DFT results

At the a search for hops corrected in HSE06 (with a learned potential, which alone relaxed some or all structures) level, delafossite CuFeO2 (R-3m) (ion: Cu, by: vacancy, directions: 1) shows a Cu vacancy migration barrier along the lowest-energy path (HSE06) of 0.84 eV.